* Cu<sub>2</sub>ZnAlSe<sub>4</sub> (space group I-42m), cadmium-on-aluminum substitution (Cd<sub>Al</sub>), substituted fraction x = 1/4: r2SCAN electronic density of states near the Fermi level (within about 0.4 eV) 0.522 states/eV per atom
* InGaSe<sub>3</sub> (space group C2/m), tin-on-gallium substitution (Sn<sub>Ga</sub>), substituted fraction x = 1/6: OFR2 computed widest DOS gap near the Fermi level E<sub>F</sub> 0.582 eV, computed HOMO-LUMO gap 0.000 eV
* Ga<sub>3</sub>Al<sub>2</sub>As<sub>5</sub> (space group Cm), zinc-on-gallium substitution (Zn<sub>Ga</sub>) (site 2 of 2), substituted fraction x = 1/9: r2SCAN a-axis lattice constant 6.922 Å, b lattice parameter 20.06 Å, c 4.000 Å, mean dopant–neighbour distance over the 4 closest atoms 2.441 Å, lattice volume change on a per-atom basis -0.218 %
* KBH<sub>4</sub> (space group P4<sub>2</sub>/nmc): HISS computed band gap 8.05 eV
* Mo<sub>3</sub>VS<sub>3</sub>Se<sub>5</sub> (space group P3m1), tellurium-on-selenium substitution (Te<sub>Se</sub>) (site 4 of 5), substituted fraction x = 1/15: LDA (remark: doubtful: it includes the strain energy of another functional's geometry) ΔE<sub>sub</sub> 0.89 eV
* Sr<sub>4</sub>SnP(1 0 1) slab (space group P4/mmm), 4.4 Å thick film: HSE12 (remark: doubtful: it includes the strain energy of another functional's geometry) surface energy σ 0.40 J m⁻²
* La<sub>2</sub>Pt<sub>4</sub>PdGa<sub>3</sub> (space group C222), germanium-on-gallium substitution (Ge<sub>Ga</sub>) (8-fold site), substituted fraction x = 1/9: HSE06 (remark: doubtful: it includes the strain energy of another functional's geometry) ΔE<sub>sub</sub> -0.09 eV
* Pd3Au8 (space group C2/m), neutral Au vacancy (site 1 of 4), 33-atom cell, Au-rich: r2SCAN defect formation energy 0.89 eV
* Mg<sub>3</sub>Rh<sub>3</sub>In (space group R-3m): HSE12 electronic density of states near the Fermi level (within about 0.4 eV) 0.200 states/eV per atom
* Co2Ni (space group I41/amd): PBEsol+DMFT highest long-lived on-site d-electron moment in the paramagnetic (PM) phase 0.920 μ_B, largest unscreened (instantaneous) d-shell local moment 1.647 μ_B, quasiparticle mass enhancement factor m*/m<sub>b</sub> 2.413
* Mg<sub>4</sub>Pd<sub>2</sub>Sn<sub>5</sub> (space group P2/m), antimony-on-tin substitution (Sb<sub>Sn</sub>) (site 2 of 3), substituted fraction x = 1/15: LDA (remark: doubtful) electronic density of states near the Fermi level (within about 0.4 eV) 0.411 states/eV per atom
* TaNbMo<sub>2</sub>Co<sub>10</sub>Al<sub>2</sub> (space group Imm2): LDA computed band gap 0.00 eV
* Ti3Si5C8 (space group R3m): PBEsol a-axis lattice constant 3.144 Å, c 63.08 Å
* VRh<sub>2</sub>Ga (space group P4/mmm), neutral gallium vacancy (Vac<sub>Ga</sub>), vs. pure elements, 32 atoms/cell: PBEsol defect formation energy 2.08 eV
* NiGa<sub>4</sub>Al (space group I4/mcm), indium-on-gallium substitution (In<sub>Ga</sub>), substituted fraction x = 1/16: r2SCAN (remark: doubtful) electronic density of states near the Fermi level (within about 0.4 eV) 0.202 states/eV per atom
* MgTiF<sub>6</sub> (space group Fm-3m), copper-on-magnesium substitution (Cu<sub>Mg</sub>), substituted fraction x = 1/8: PET-OMat-S+D3(BJ) (machine-learned potential) ΔE<sub>sub</sub> 6.88 eV